{"formula": "silver iridium oxide (AgIrO2)", "sg": "R-3m, No. 166", "xc": "DFT (r2SCAN)", "density [g cm⁻³]": 10.37, "E_compound − E_competing phases [meV/atom]": 220, "cohesive energy (E_coh) [eV/atom]": 4.41}
{"formula": "ordered Ba0.4Sr0.6O", "sg": "I4/mmm, No. 139", "xc": "r²SCAN+rVV10", "density [g cm⁻³]": 5.49, "E_compound − E_competing phases [meV/atom]": 29, "cohesive energy (E_coh) [eV/atom]": 5.38}
{"formula": "Li2Si2O5", "sg": "P1, No. 1", "xc": "DFT (r2SCAN)", "density [g cm⁻³]": 2.28, "E_compound − E_competing phases [meV/atom]": 57, "cohesive energy (E_coh) [eV/atom]": 5.74, "experiment": "Li2Si2O5 (phase not stated): density = 2.454 g/cm³"}
{"formula": "lutetium silver selenide (LuAgSe2)", "sg": "I41/amd, No. 141", "xc": "r²SCAN+rVV10", "density [g cm⁻³]": 7.92, "cohesive energy (E_coh) [eV/atom]": 4.61, "experiment": "LuAgSe2 (orthorhombic, AgErSe2 type, P212121): density = 7.64 g/cm³ (X-ray density)"}
{"formula": "SrMgAg intermetallic", "sg": "Pnma, No. 62", "xc": "DFT-PBE", "density [g cm⁻³]": 4.30, "E_compound − E_competing phases [meV/atom]": -31, "cohesive energy (E_coh) [eV/atom]": 2.15, "total density of states (TDOS) at E_F [per eV per atom]": 0.61}
{"formula": "BaIn2P2", "sg": "P21/m", "xc": "r²SCAN+rVV10", "density [g cm⁻³]": 5.23, "E_compound − E_competing phases [meV/atom]": -15, "cohesive energy (E_coh) [eV/atom]": 3.69}
{"formula": "PuPdSn intermetallic", "sg": "P-62m, No. 189", "xc": "DFT-PBE", "density [g cm⁻³]": 11.41, "E_compound − E_competing phases [meV/atom]": 17, "cohesive energy (E_coh) [eV/atom]": 4.01, "total density of states (TDOS) at E_F [per eV per atom]": 2.74}
{"formula": "strontium ruthenium copper arsenide (Sr2RuCu3As4)", "sg": "C222, No. 21", "xc": "DFT (r2SCAN)", "density [g cm⁻³]": 6.47, "E_compound − E_competing phases [meV/atom]": 120, "cohesive energy (E_coh) [eV/atom]": 3.88, "total density of states (TDOS) at E_F [per eV per atom]": 0.47}
{"formula": "Rb7La2Co3 intermetallic", "sg": "R-3m, No. 166", "xc": "DFT (r2SCAN)", "density [g cm⁻³]": 2.41, "cohesive energy (E_coh) [eV/atom]": 2.23, "total density of states (TDOS) at E_F [per eV per atom]": 0.59}
{"formula": "cesium tantalum sulfide (CsTaS3)", "sg": "P63/mmc, No. 194", "xc": "hybrid DFT (HSE06)", "density [g cm⁻³]": 4.69}
{"formula": "La2AgIn intermetallic", "sg": "Fm-3m, No. 225", "xc": "DFT-PBE", "density [g cm⁻³]": 6.93, "E_compound − E_competing phases [meV/atom]": 9, "cohesive energy (E_coh) [eV/atom]": 3.71, "total density of states (TDOS) at E_F [per eV per atom]": 1.15}
{"formula": "double perovskite Ba2YbTaO6", "xc": "DFT (r2SCAN)", "density [g cm⁻³]": 8.12, "E_compound − E_competing phases [meV/atom]": -91, "cohesive energy (E_coh) [eV/atom]": 6.49}
{"formula": "hafnium titanium carbide (HfTi8C)", "sg": "Cmmm, No. 65", "xc": "DFT (r2SCAN)", "density [g cm⁻³]": 5.74, "E_compound − E_competing phases [meV/atom]": 52, "cohesive energy (E_coh) [eV/atom]": 5.32, "total density of states (TDOS) at E_F [per eV per atom]": 0.58}
{"formula": "AgHgSI", "sg": "P2221, No. 17", "xc": "DFT (r2SCAN)", "density [g cm⁻³]": 6.43, "E_compound − E_competing phases [meV/atom]": 45, "cohesive energy (E_coh) [eV/atom]": 2.13, "experiment": "AgHgSI (high-temperature orthorhombic): density = 6.7 g/cm³ (X-ray density)"}
{"formula": "rubidium yttrium oxide (RbYO2)", "sg": "P63/mmc, No. 194", "xc": "DFT-PBE", "density [g cm⁻³]": 4.92, "E_compound − E_competing phases [meV/atom]": -81, "cohesive energy (E_coh) [eV/atom]": 5.49}
{"formula": "iron molybdenum nitride (FeMoN2)", "sg": "Cm, No. 8", "xc": "DFT (r2SCAN)", "density [g cm⁻³]": 7.65, "E_compound − E_competing phases [meV/atom]": 24, "cohesive energy (E_coh) [eV/atom]": 5.35, "total density of states (TDOS) at E_F [per eV per atom]": 0.12}
{"formula": "cesium copper oxide (Cs3CuO3)", "sg": "P-1, No. 2", "case": "no spin", "xc": "DFT (r2SCAN)", "density [g cm⁻³]": 5.31, "cohesive energy (E_coh) [eV/atom]": 3.22}
{"formula": "CsNa2Bi intermetallic", "sg": "Fm-3m, No. 225", "xc": "r²SCAN+rVV10", "density [g cm⁻³]": 4.79, "E_compound − E_competing phases [meV/atom]": 31, "cohesive energy (E_coh) [eV/atom]": 1.88}
{"formula": "yttrium zirconium iodide (YZrI6)", "sg": "P2/m, No. 10", "xc": "r²SCAN+rVV10", "density [g cm⁻³]": 4.88, "E_compound − E_competing phases [meV/atom]": 32, "cohesive energy (E_coh) [eV/atom]": 3.72}
{"formula": "orthorhombic GdF3", "xc": "DFT (r2SCAN)", "density [g cm⁻³]": 7.08, "E_compound − E_competing phases [meV/atom]": -1053, "cohesive energy (E_coh) [eV/atom]": 6.08, "experiment": "density = 7.047 g/cm³ (orthorhombic YF3 type, X-ray density, X-ray diffraction)"}
{"formula": "rubidium vanadium fluoride (RbVF3)", "sg": "P63/mmc, No. 194", "xc": "r²SCAN+U", "density [g cm⁻³]": 4.15, "E_compound − E_competing phases [meV/atom]": 34}
{"formula": "lithium palladium hydride (Li2PdH2)", "sg": "I4/mmm, No. 139", "xc": "DFT (r2SCAN)", "density [g cm⁻³]": 4.14, "E_compound − E_competing phases [meV/atom]": -37, "cohesive energy (E_coh) [eV/atom]": 2.85, "total density of states (TDOS) at E_F [per eV per atom]": 0.07}
{"formula": "Li2CoBr2Cl2", "sg": "Imma", "xc": "r²SCAN+rVV10", "density [g cm⁻³]": 3.43, "E_compound − E_competing phases [meV/atom]": 31, "cohesive energy (E_coh) [eV/atom]": 3.43}
{"formula": "CoPt2Se4", "sg": "C2/m", "xc": "DFT (r2SCAN)", "density [g cm⁻³]": 9.52, "E_compound − E_competing phases [meV/atom]": 157, "cohesive energy (E_coh) [eV/atom]": 3.99, "total density of states (TDOS) at E_F [per eV per atom]": 0.41}
{"formula": "Mn2NbN2H", "sg": "P63/mmc", "xc": "DFT-PBE", "density [g cm⁻³]": 7.25, "E_compound − E_competing phases [meV/atom]": 171, "cohesive energy (E_coh) [eV/atom]": 4.98, "total density of states (TDOS) at E_F [per eV per atom]": 0.59}
{"formula": "sodium iron sulfide (Na3Fe2S4)", "sg": "I222, No. 23", "xc": "DFT (r2SCAN)", "density [g cm⁻³]": 2.34, "E_compound − E_competing phases [meV/atom]": 44, "cohesive energy (E_coh) [eV/atom]": 3.70, "experiment": "Na3Fe2S4 (Pnma): density = 2.71 g/cm³ (X-ray density, X-ray diffraction)"}
{"formula": "BaSrMn2O6", "sg": "P-6m2", "xc": "r²SCAN+U", "density [g cm⁻³]": 5.47, "E_compound − E_competing phases [meV/atom]": 38}
{"formula": "cesium titanium antimonide (CsTi4Sb12)", "sg": "Im-3, No. 204", "xc": "DFT (r2SCAN)", "density [g cm⁻³]": 6.10, "E_compound − E_competing phases [meV/atom]": 181, "cohesive energy (E_coh) [eV/atom]": 3.13, "total density of states (TDOS) at E_F [per eV per atom]": 0.50}
{"formula": "Gd6ZnAl3 intermetallic", "sg": "Cmm2, No. 35", "xc": "DFT-PBE", "density [g cm⁻³]": 6.87, "E_compound − E_competing phases [meV/atom]": 14, "cohesive energy (E_coh) [eV/atom]": 3.67, "total density of states (TDOS) at E_F [per eV per atom]": 1.25}
{"formula": "ZnCN2", "sg": "I-42d, No. 122", "xc": "DFT-PBE", "density [g cm⁻³]": 3.20, "E_compound − E_competing phases [meV/atom]": -52, "cohesive energy (E_coh) [eV/atom]": 4.94}
{"formula": "double perovskite LiBa2ReO6", "sg": "Fm-3m, No. 225", "xc": "DFT (r2SCAN)", "density [g cm⁻³]": 6.98, "E_compound − E_competing phases [meV/atom]": -90}
{"formula": "PtTeCl", "sg": "P21/c, No. 14", "xc": "r²SCAN+D4", "density [g cm⁻³]": 7.68, "E_compound − E_competing phases [meV/atom]": 78}